## V2RhCoGe2 (space group Pmn21), (100) surface, 7.4 Å film
PBE results
theoretical band gap: 0.00 eV

## corundum-type gallium sesquioxide, (0001) slab, 9.0-Å-thick slab
PBE0@PBE results
theoretical band gap: 5.38 eV
lab value: bulk Ga2O3 (α, corundum, R-3c): band gap 5.1 eV